formula & space group & case & theory & work function [eV] \\
\hline
V-Ni-Cu compound V$_{2}$NiCu & P4/mmm & (110) facet, 7.0 Å slab & hybrid DFT (HSE06) & 4.1 \\
(001)-oriented CeSI surface & Pbca & 3.7 Å slab & DFT (PBEsol) & 4.2 \\
Ba$_{3}$Au$_{2}$Ge$_{4}$ (barium gold germanide) & - & (001) surface slab, thickness ≈ 9 Å, indices referred to the ordered cell & TM & 3.3 \\
Ca-Mg-Sc-Zn compound CaMgSc$_{2}$Zn$_{4}$ & R-3m & (10-10) facet, 5.4 Å slab & DFT (r2SCAN) & 3.1 \\